Task: estimate the DFT (r2SCAN) result for RuPtRhAl [F-43m] (on the lattice of RuPtNiAl) (remark: doubtful: the average over energy may be far from the value at the Fermi level itself, and can even change the other way).
Answer: N(E) within ~0.2 eV of EF 1.316 states/eV per atom

Q: What does DFT (r2SCAN) give for TaNbIr6 [P-6m2] (+4.5% biaxial strain in the (0001) plane)?
A: The N(E) within ~0.2 eV of EF is 0.428 states/eV per atom, the total energy per atom referenced to zero strain is 113.6 meV per atom and the direction-averaged in-plane stress σip (positive for tension) is 24.22 GPa.

Q: What does DFT (r2SCAN) give for A15 V3Pt (under 3 GPa pressure)?
A: The N(E) within ~0.2 eV of EF is 1.358 states/eV per atom.

Task: estimate the DFT (r2SCAN) result for ordered Ca0.5Sr0.5VO3 [I-42m] (under 4 GPa pressure).
Answer: N(E) within ~0.2 eV of EF 0.329 states/eV per atom

Q: What does DFT (r2SCAN) give for LaRhGa4Si2 [P4/mmm]?
A: The N(E) within ~0.2 eV of EF is 0.328 states/eV per atom, the Voigt–Reuss–Hill shear modulus is 37.07 GPa, the Young's modulus (Voigt–Reuss–Hill average) is 98.99 GPa, the elastic stiffness constant C11 is 146.6 GPa, the elastic stiffness constant C12 is 76.90 GPa and the elastic stiffness constant C13 is 76.15 GPa.

Q: What does r²SCAN+SOC give for Pd3Ag2 [P4/mmm] ((001) biaxial strain, ε∥ = +2%, ε⊥ = 0)?
A: The N(E) within ~0.2 eV of EF is 0.776 states/eV per atom.

Task: estimate the DFT (r2SCAN) result for Ti2W2AgCu5 [P4mm].
Answer: N(E) within ~0.2 eV of EF 0.426 states/eV per atom, spin polarisation of the electronic states near the Fermi level 8.92 % and maximum atom-resolved spin moment 0.325 μ_B

Task: estimate the r²SCAN+rVV10 result for B20 PtAl [P2_13].
Answer: N(E) within ~0.2 eV of EF 0.194 states/eV per atom

Q: What does rMS-RPBEl give for HfRh4Ag2Si [P4/mmm] (same cell size and shape as HfRh4Zn2Si)?
A: The N(E) within ~0.2 eV of EF is 0.547 states/eV per atom.

Task: estimate the vdW-DF result for ZrMoSe4 [P2/m].
Answer: N(E) within ~0.2 eV of EF 0.678 states/eV per atom

Q: What does hybrid DFT (HSE06) give for Co2AgSb4 [R-3m]?
A: The N(E) within ~0.2 eV of EF is 0.299 states/eV per atom, the Voigt–Reuss–Hill shear modulus is 28.92 GPa, the Young's modulus (Voigt–Reuss–Hill average) is 78.82 GPa, the elastic stiffness constant C11 is 149.5 GPa, the elastic stiffness constant C12 is 88.23 GPa and the elastic stiffness constant C13 is 71.18 GPa.

Task: estimate the MS-B86bl result for TiFe3 [Pm-3m] (remark: doubtful).
Answer: N(E) within ~0.2 eV of EF 1.083 states/eV per atom, mean Fermi velocity ⟨vF⟩ 1.798 10⁵ m/s, spin polarisation of the electronic states near the Fermi level -92.68 % and maximum atom-resolved spin moment 2.260 μ_B

Task: estimate the hybrid DFT (HSE06) result for Nb4Ta3Mo2 [P-3m1] (under 8 GPa pressure) (remark: doubtful).
Answer: N(E) within ~0.2 eV of EF 0.796 states/eV per atom

Task: estimate the hybrid DFT (HSE06) result for Sc3SiS2 [Immm] (-1% biaxial strain in the (001) plane).
Answer: N(E) within ~0.2 eV of EF 0.234 states/eV per atom, total energy per atom referenced to zero strain 2.480 meV per atom and direction-averaged in-plane stress σip (positive for tension) -2.132 GPa

Task: estimate the DFT (PBEsol) result for ordered Hf0.5Ti0.5MoSi2 [Pmm2] (under 1.5 GPa pressure).
Answer: N(E) within ~0.2 eV of EF 0.427 states/eV per atom

Q: What does vdW-DF-C09 give for MgSc2HfO [P4/mmm]?
A: The N(E) within ~0.2 eV of EF is 0.606 states/eV per atom.

Q: What does DFT (PBEsol) give for TiNbMo5 [Fmm2] (uniaxial strain ε = +0.5% along [010])?
A: The N(E) within ~0.2 eV of EF is 0.815 states/eV per atom, the total energy per atom referenced to zero strain is 0.272 meV per atom and the stress along the uniaxial loading direction (positive for tension) is 1.233 GPa.

Q: What does hybrid DFT (HSE06) give for Ni2Co5Cu [Cmmm] (same cell size and shape as Pt2Co5Cu)?
A: The N(E) within ~0.2 eV of EF is 0.281 states/eV per atom, the spin polarisation of the electronic states near the Fermi level is -14.44 % and the maximum atom-resolved spin moment is 2.184 μ_B.

Task: estimate the DFT (PBEsol) result for Pd2AgCu2In [P3m1] (same cell size and shape as Ni2AgCu2In).
Answer: N(E) within ~0.2 eV of EF 0.311 states/eV per atom

Q: What does HSE12s give for RuNi2Al3 [P4/mmm]?
A: The N(E) within ~0.2 eV of EF is 0.221 states/eV per atom.

Task: estimate the mBEEF result for Hf2Ni4ZnGa [P-3m1] (+1.6% uniaxial strain along [1-100]).
Answer: N(E) within ~0.2 eV of EF 0.614 states/eV per atom

Q: What does vdW-DF2 give for ordered HgSnAs0.5Sb1.5 [C2]?
A: The N(E) within ~0.2 eV of EF is 0.165 states/eV per atom.

Task: estimate the DFT (r2SCAN) result for Cd2ScPd3 [P4/mmm].
Answer: N(E) within ~0.2 eV of EF 0.341 states/eV per atom

Task: estimate the DFT (PBEsol) result for Ta2NbSiC4 [P3m1].
Answer: N(E) within ~0.2 eV of EF 0.465 states/eV per atom

Q: What does rMGGAC give for WV3C2N2 [P-6m2] (remark: doubtful: the run may have ended in a false, metastable or unconverged electronic or spin state)?
A: The N(E) within ~0.2 eV of EF is 0.558 states/eV per atom, the spin polarisation of the electronic states near the Fermi level is -40.90 % and the maximum atom-resolved spin moment is 0.404 μ_B.

Q: What does DFT (PBEsol) give for Y2Cr2CSi2 [C2/m]?
A: The N(E) within ~0.2 eV of EF is 0.405 states/eV per atom.

Q: What does WC give for Fe2PtPd [Pmmm]?
A: The N(E) within ~0.2 eV of EF is 0.633 states/eV per atom, the mean Fermi velocity ⟨vF⟩ is 4.532 10⁵ m/s, the spin polarisation of the electronic states near the Fermi level is -43.41 % and the maximum atom-resolved spin moment is 2.903 μ_B.

Task: estimate the hybrid DFT (HSE06) result for Ta4Pd [I4/m] (under 7.5 GPa pressure).
Answer: N(E) within ~0.2 eV of EF 0.667 states/eV per atom

Q: What does DFT (PBEsol) give for ordered Mn2Ga0.5In0.5 [Cmmm]?
A: The N(E) within ~0.2 eV of EF is 1.035 states/eV per atom.

Q: What does MVS give for CoAg2CuSn4 [P3m1]?
A: The N(E) within ~0.2 eV of EF is 0.386 states/eV per atom.

Task: estimate the DFT (LDA) result for Fe2ZrSi2 [I4/mmm].
Answer: N(E) within ~0.2 eV of EF 0.810 states/eV per atom

Task: estimate the HSE06+D3(BJ) result for TaPtS2Se2 [P2/m] (under 2 GPa pressure).
Answer: N(E) within ~0.2 eV of EF 0.346 states/eV per atom